Simulation summary

compound & symmetry & case & method & remark & result \\
\hline
BaCaHf2O6 & Imm2 & on the lattice of SrCaHf2O6 & r2SCAN meta-GGA & without LO-TO splitting & top zone-centre optical mode 840 cm-1 \\
AlGaTe3 & Cmc21 & - & HSE06+D3(BJ) & - & computed band gap 1.14 eV \\